{"formula": "scandium tungsten fluoride (ScWF6)", "sg": "Fm-3m", "xc": "r2SCAN", "net magnetization [μ_B/atom]": 0.00}
{"formula": "lithium iron chromium oxide (Li4FeCr3O8)", "sg": "P-4m2", "xc": "PBE+U", "net magnetization [μ_B/atom]": 0.00}
{"formula": "CsLiSO4 (cesium lithium sulfate)", "sg": "F-43m", "xc": "HSE06", "net magnetization [μ_B/atom]": 0.00}
{"formula": "potassium sodium titanium oxide (KNaTiO3)", "sg": "C2/c", "xc": "HSE06", "net magnetization [μ_B/atom]": 0.00}
{"formula": "Pr-Mg-Pb compound PrMgPb7", "sg": "F-43m", "xc": "r2SCAN+rVV10", "remark": "4f moments left out", "net magnetization [μ_B/atom]": 0.00}
{"formula": "Ti2N2ICl", "sg": "Pmm2", "xc": "rev-vdW-DF2", "net magnetization [μ_B/atom]": 0.00}
{"formula": "Li4BaTe3", "sg": "Cmcm", "xc": "r2SCAN", "net magnetization [μ_B/atom]": 0.00}
{"formula": "sodium nickel nitride (Na2NiN)", "sg": "P-3m1", "xc": "r2SCAN", "net magnetization [μ_B/atom]": 0.00}
{"formula": "Fe2V4O13 (iron tetrapolyvanadate)", "sg": "P-1", "xc": "PBEsol", "net magnetization [μ_B/atom]": 0.00}
{"formula": "SrAg4Sb2", "sg": "R-3m", "xc": "PBE", "net magnetization [μ_B/atom]": 0.00}
{"formula": "lanthanum molybdenum oxide (La2MoO6)", "sg": "P31m", "xc": "r2SCAN", "net magnetization [μ_B/atom]": 0.00}
{"formula": "BrF5 (bromine pentafluoride)", "sg": "Cmc21", "xc": "r2SCAN+rVV10", "net magnetization [μ_B/atom]": 0.00}
{"formula": "copper zirconium chloride (Cu2ZrCl6)", "sg": "P-3", "xc": "r2SCAN", "net magnetization [μ_B/atom]": 0.00}
{"formula": "B2O3", "sg": "Cmcm", "xc": "r2SCAN+rVV10", "net magnetization [μ_B/atom]": 0.00}
{"formula": "FeCaSiN3", "sg": "Cc", "xc": "r2SCAN", "net magnetization [μ_B/atom]": 0.00}
{"formula": "KCrN2H2", "sg": "R-3m", "xc": "r2SCAN", "net magnetization [μ_B/atom]": 0.00}